m-HfO2, H interstitial defect adjacent to a N-on-O substitution, 3-coordinate O site, mean O–Hf bond length 2.08 Å, spin-only moments 1 μB (charge +1) and 0 μB (charge 0) by DFT-HSE06 (remark: one charge is never the lowest (negative U); such energies were too low in their lab check) → vertical emission energy if radiative (electron capture at charge +1) 3.17 eV, vertical photoionization energy (electron release from charge 0) 5.69 eV